Simulation summary

Si(001) 2×1 surface without co-adsorbates, reaction SbH* → Sb* + H* (decomposition of an adsorbed fragment; the group's H moves to a surface Si atom that is two bonds from its site) bridging the two atoms of one dimer (Si and Si), 2.36 nm² cell / transition-state theory on HSE06-D3(BJ)//r2SCAN+rVV10 (remark: r2SCAN+rVV10 missed its lab check on barriers) / log10 of k in 1/s for the activated step at a temperature of 400 °C: 9.0 / log10 of k in 1/s for the activated step at a temperature of 600 °C: 9.8 / log10 of k in 1/s for the activated step at a temperature of 800 °C: 10.4 / log10 of k in 1/s for the activated step at a temperature of 1000 °C: 10.8
α-cristobalite SiO2(101) terminated by 4.9 non-geminal single silanol groups per nm², reaction O-H* + SiMe3(NMe2) → O-SiMe2(NMe2)* + CH4 (first ligand exchange), 1.63 nm² cell / transition-state theory on r2SCAN+rVV10 (remark: this method missed its lab check on barriers; a higher saddle may lie on the way) / log k (base 10, s⁻¹) referenced to the adsorbed state, T = 100 °C: -15.0 / log k (base 10, s⁻¹) referenced to the adsorbed state, T = 200 °C: -9.2 / log k (base 10, s⁻¹) referenced to the adsorbed state, T = 300 °C: -5.4 / log k (base 10, s⁻¹) referenced to the adsorbed state, T = 400 °C: -2.8
Si0.5Ge0.5(100), with OH on each dimer's Si and H on its Ge, on alternate sides of the row, reaction O-H* + MoO2Cl2 → O-MoO2Cl* + HCl (first ligand exchange), 1.22 nm² cell / transition-state theory on rev-vdW-DF2//r2SCAN+rVV10 (remark: r2SCAN+rVV10 missed its lab check on barriers; one random arrangement of the alloy) / log k (base 10, s⁻¹) referenced to the adsorbed state, T = 300 °C: 8.7 / log k (base 10, s⁻¹) referenced to the adsorbed state, T = 400 °C: 9.3